Computed values

When AgBaCdAlTe4 in P31 (temperature: 300) is calculated with Boltzmann equation in PET-MAD, on a structure that the potential relaxed and DFT didn't, the average phonon broadening relative to mode frequency at 300 K from the BTE with a machine-learning force field is 8.40 %.
We ran DFT-PBEsol on Mo2Si3 in I4/mmm and found that its V/N is 14 Å^3/atom.
We ran r²SCAN+rVV10, from the Fermi surface on YRhSi2 in Cmcm and found that its average plasma frequency ω_p is 5.16 eV.
We ran HSE06, on the structure from r²SCAN on Ti6Sn7O26 in P21/c and found that its HSE06 electronic dielectric constant is 4.66.
When YInN2 in P3m1 is calculated with DFT-HSE06, the calculated direct band gap is 1.92 eV.
We ran r²SCAN's bands fitted to HSE06's (with spin-orbit coupling) on NaAlSn5 in P1 (temperature: 900, bands: hse06, carriers: holes, doping: 19) and found that its E_g used (HSE06+SOC) is 0.76 eV.
We ran r²SCAN+rVV10 on a (10-11) slab of BaPo in P6_3/mmc and found that its surface energy per unit area is 0.6 J/m^2.
We ran DFT-r2SCAN on IrBe2Al in Fm-3m and found that its calculated band gap E_g is 0.0 eV.
When TiSn2O4 in P42/mbc is calculated with r²SCAN+rVV10 (remark: with spin-orbit coupling), the energy relative to competing phases is 32 meV atom⁻¹.
When LiCaCuGeS4 in Pc is calculated with r²SCAN, of the electrons alone, at long wavelengths, the birefringence is 0.045 and the refractive index is 2.316.
When Fe2NiH in I4/mmm is calculated with DFT-PBEsol, the intrinsic (phonon-limited) resistivity along the easy transport direction at 300 K is 7.34 μΩ cm, the mean current spin polarization ⟨P⟩ (e-ph scattering only) is 79 %, the absolute value of the average spin polarisation of the phonon-limited current is 79 % and the maximum spin polarization of the phonon-limited current over all directions is 80 %.
We ran DFT-r2SCAN on a (010) slab of Be2B2O5 in Imm2 and found that its surface energy per unit area is 0.9 J/m^2.
We ran DFT-HSE06 on LiAu in F-43m and found that its formation energy per atom is 0.0 eV/atom.
We ran r²SCAN+rVV10 on Zn5Te4S in Imm2 and found that its ρ is 5.52 g/cm3, its energy relative to competing phases is 30 meV atom⁻¹ and its cohesive energy is 2.74 eV/atom.
When LaTe3S in P21/m (no spin) is calculated with r²SCAN+rVV10, the V/N is 30 Å^3/atom.
We ran r²SCAN+rVV10 on a (010) slab of NF3 in P-1 and found that its VBM depth below vacuum is 8.8 eV.